DFT results

| Compound | Case | Functional | Density of states within about 0.2 eV of the Fermi level [states/eV per atom] |
|---|---|---|---|
| NbRhPt3 | (001)-oriented slab, ~8 Å slab cut parallel to {110} of the tetragonal parent structure, with Ti occupying the outermost Nb sites | GGA-PBEsol | 0.850 |